First-principles data

## Cu2HgSnSe2STe in Cm, #8
HISS results
energy relative to the composition-weighted average of Cu2HgSnSe3Te and Cu2HgSnS3Te in their Cm forms: -3.055 meV per atom